First-principles data

Crystal & System & Theory & Remark & Activation barrier [eV] \\
\hline
otherwise H-covered Si(001)-2×1 & reaction Br* + H* → HBr(g) (recombinative desorption) at neighbouring atoms of two dimers in one row (Ge-Br and Ge-H), 2.36 nm² cell & RPBE//r²SCAN+rVV10 & r2SCAN+rVV10 missed its lab check on barriers; no saddle was found & 2.07 \\